DFT results

SevenNet-l3i5 (machine-learned potential) run on SrCaHf2O6 [P4/mmm, no. 123] finished: lowest zone-centre optic mode frequency (negative when imaginary) = -179.5 cm-1